SrPt2 (Fd-3m) by PBEsol -> energy of formation -0.83 eV per atom
As1 Ba1 Cu2 P1 (I4mm) by PBEsol -> energy of formation -0.54 eV per atom
C1 Cr3 (Pnma) by r2SCAN -> energy of formation 0.11 eV per atom
Sc4GaN5 (R-3m) by PET-OMAD-S (machine-learned potential) -> energy of formation -1.71 eV per atom
Be4 Cd1 S5 (R3m) by PET-OMAD-S (machine-learned potential) -> energy of formation -0.93 eV per atom
Cd1 Co2 O3 (I-4m2) by PBE (remark: not the ground state) -> energy of formation -0.75 eV per atom
PdPt2S3 (Cmc21) by PBE -> energy of formation -0.16 eV per atom
Ge1 O4 Zr1 (Pmn2_1) by WC (remark: doubtful: it includes the strain energy of another functional's geometry) -> energy of formation -2.55 eV per atom
N6 Sc5 Y1 (P2/m) by PBE (remark: doubtful: it includes the strain energy of another functional's geometry) -> energy of formation -1.84 eV per atom
Cr4 Mo1 N5 (P-6m2) by PET-OMat-S (machine-learned potential) -> energy of formation -0.53 eV per atom
Mo1 P4 Ta2 W1 (P3m1) by SevenNet-l3i5 (machine-learned potential) -> energy of formation -0.80 eV per atom
O8 Si1 Sn2 Ti1 (I-4m2) by PBEsol -> energy of formation -2.18 eV per atom
WVSe4 (P-6m2) by LAK (remark: doubtful: it includes the strain energy of another functional's geometry) -> energy of formation -0.58 eV per atom
Nb1 Se2 Te2 W1 (P3m1) by PBEsol (remark: doubtful: it includes the strain energy of another functional's geometry) -> energy of formation -0.46 eV per atom
Ti2TaMoCo8 (P3m1) by PET-OMat-S (machine-learned potential) -> energy of formation -0.20 eV per atom
Nb1 S4 Ti1 (P-4m2) by MACE-MPA-0 (machine-learned potential) -> energy of formation -0.80 eV per atom